When the reaction AlHCl2* → AlHCl* + Cl* on Al-terminated NiAl(100) is calculated with r²SCAN+rVV10//rev-vdW-DF2 (remark: this method puts whole depositions too far uphill), the reaction energy (each species adsorbed separately) is -0.35 eV.